Simulation summary

Pd2PtNi5 (Cmmm) / DFT (r2SCAN) (remark: doubtful: it includes the strain energy of another functional's geometry) / Pt₃Ni₅–Pd₃Ni₅ mixing energy (Cmmm endmembers as reference): 4.827 meV per atom